Computed values

rev-vdW-DF2//r2SCAN+rVV10 predicts that the etch step (*O)2SiF2 + HF(g) → (*O)SiF3 + *OH (HF breaking the Si-O back bond; once the site has reacted with 1 HF) on amorphous SiO2 with an OH coverage of 4.1 nm⁻² (at a site where one Si atom starts bonded to F at 1.57, F at 1.57, O at 1.61, O at 1.61 Å, 1.45 nm² cell) (remark: r2SCAN+rVV10 missed its lab check on barriers; one patch of a glass that a learned potential made; one site of one small amorphous model; the surface is metastable, as it has a lower form) has a forward activation barrier starting from the adsorbed reactant of 1.45 eV, an ETS relative to the separated reactants of 0.76 eV and a reverse barrier of 1.27 eV. ωB97M-V//r2SCAN+rVV10 gives the reaction C11H19O2* + H* → Hthd at a full inhibitor layer of 2,2,6,6-tetramethyl-3,5-heptanedione (enol) (bound by Hthd + OH* → C11H19O2* + H2O; 1.8 per nm²) on amorphous Al2O3 with 7.2 OH/nm² (1.11 nm² cell) (remark: r2SCAN+rVV10 missed its lab check on layers' densities and losses; crowded by its periodic images; one patch of a glass that a learned potential made; the slab has a lower form) a kinetic barrier of 1.45 eV. ωB97M-V//r2SCAN+rVV10 with a CCSD(T) cluster correction predicts that the reaction SiH3* → SiH* + H2(g) (elimination from an adsorbed fragment; the group's H leaves with one of its own H atoms) at the two atoms of one dimer (Si-SiH3 and Si-H) on 2×1-reconstructed Si(001), otherwise H-terminated (2.36 nm² cell) (remark: not checked against measurements) has an activation energy barrier (Ea) of 2.19 eV, an Ea,rev (from adsorbed products) of 0.07 eV and an overall reaction barrier, maximum energy rise from any state to a subsequent state, including product desorption of 2.29 eV. ωB97M-V//r2SCAN+rVV10 gives the reaction SiHCl3 → SiHCl2* + Cl* (opening one of the surface's Si-Ge bonds) on Si0.5Ge0.5(100)-(2×1), with one Cl on each dimer atom (1.22 nm² cell) (remark: r2SCAN+rVV10 missed its lab check on barriers; a lower path may exist; one random arrangement of the alloy) an ETS − EIS, with the adsorbed state as initial state (IS) of 2.68 eV and an apparent activation energy relative to the separated reactants of 2.36 eV. rev-vdW-DF2//r2SCAN+rVV10 predicts that the reaction O-H* + HfCpCl3 → O-Hf(C5H5)Cl2* + HCl (HfCpCl3 = trichloro(cyclopentadienyl)hafnium) on amorphous MoO3 with 4.1 OH/nm² (model of the native oxide on Mo) (1.46 nm² cell) (remark: r2SCAN+rVV10 missed its lab check on barriers; one patch of a glass that a learned potential made) has an ETS − EIS, with the adsorbed state as initial state (IS) of 0.55 eV and an apparent activation energy relative to the separated reactants of -0.40 eV. HSE06-D3(BJ)//r2SCAN+rVV10 gives the reaction MoF6 → MoF5* + F* at a full inhibitor layer of acetic acid (bound by AcOH + NH2* → C2H3O2* + NH3; 4.3 per nm²) on amorphous Si3N4 with 4.3 NH2 and 4.3 NH per nm² (1.16 nm² cell) (remark: not checked against measurements; from a constrained structure, not a true saddle; its edge-sharing tetrahedra may be unusually reactive; its electronic state is in doubt; one patch of a glass that a learned potential made; the slab has a lower form) an ETS − EIS, with the adsorbed state as initial state (IS) of 0.31 eV. optB88-vdW//r2SCAN+rVV10 predicts that the reaction HfCl4 → HfCl3* + Cl* on bare amorphous HfO2 substrate (1.19 nm² cell) (remark: r2SCAN+rVV10 missed its lab check on barriers; an unconfirmed saddle; one patch of a glass that a learned potential made; other bonds change too; the adsorbed molecule has a nearly broken bond) has an ETS − EIS, with the adsorbed state as initial state (IS) of 0.01 eV. rev-vdW-DF2//r2SCAN+rVV10 predicts that the reaction Mo(PhEt)2 → C16H19Mo* + H* (by C-H scission; Mo(PhEt)2 = bis(ethylbenzene)molybdenum) at a full inhibitor layer of bis(dimethylamino)dimethylsilane (bound by SiMe2(NMe2)2 → SiC6H17N2* + ½ H2; 2.0 per nm²) on bare molybdenum(110) (1.54 nm² cell) (remark: not checked against measurements; the inhibitors move aside, over an unknown barrier) has an ETS − EIS, with the adsorbed state as initial state (IS) of 1.53 eV. HSE06-D3(BJ)//r2SCAN+rVV10 gives the reaction AsH2C(CH3)3(g) → AsHC(CH3)3* + H* (dissociative adsorption; AsHC(CH3)3 goes to the In atom and H to the P atom) at two bonded surface atoms (bare In and bare P) on clean (110)-oriented InP surface (1.47 nm² cell) (remark: r2SCAN+rVV10 missed its lab check on barriers) an E(TS) − E(adsorbed reactants) of 1.19 eV, an energy of the transition state with respect to the infinitely separated reactants of -0.04 eV and a reverse barrier of 1.30 eV. ωB97M-V//r2SCAN+rVV10 gives the reaction H(g) + F* → HF(g) (abstraction by a radical) at a surface C atom at a step's edge on otherwise H-covered 4H-SiC(0001) with bilayer steps (a neighbouring C bears H, 2.62 nm² cell) (remark: r2SCAN+rVV10 missed its lab check on barriers; a barrierless path may exist) a surface reaction barrier from the adsorbed reactant, E_act of 0.77 eV, a TS energy vs. separated reactants of 0.81 eV, an Ea,rev (from adsorbed products) of 2.71 eV and an overall reaction barrier, maximum energy rise from any state to a subsequent state, including product desorption of 0.81 eV. r2SCAN+rVV10 predicts that the reaction C5H13O3Si* + H* → C5H14O3Si at a full inhibitor layer of trimethoxy(propyl)silane (bound by Si(nPr)(OMe)3 + H* → SiC5H13O2* + CH4O; 2.0 per nm²) on amorphous TiO2 with 4.1 OH per nm² (1.46 nm² cell) (remark: this method missed its lab check on layers' densities and losses; one patch of a glass that a learned potential made) has a kinetic barrier of 0.82 eV, a reaction energy with products adsorbed of 0.79 eV, a reaction energy to the separated products of 2.71 eV and a ΔE_des (gaseous product) of 1.92 eV. r2SCAN+rVV10 predicts that the reaction O-H* + SiH(NMe2)3 → O-SiH(NMe2)2* + HNMe2 (first ligand exchange) on hydroxylated bixbyite In2O3(111), with 3.4 bridging OH per nm² (1.78 nm² cell) (remark: this method missed its lab check on barriers) has a surface reaction barrier from the adsorbed reactant, E_act of 0.47 eV, a TS energy vs. separated reactants of -0.66 eV, an Ea,rev (from adsorbed products) of 1.38 eV and an overall reaction barrier, maximum energy rise from any state to a subsequent state, including product desorption of 0.48 eV. r2SCAN+rVV10 gives the reaction N (adatom) + As (top layer) → N (top layer) + As (adatom) (an adatom's exchange into the top layer) on GaAs(110) surface without adsorbates (1.35 nm² cell) (remark: not checked against measurements) an energy barrier measured from an intermediate of 1.39 eV and a reverse barrier of 1.50 eV.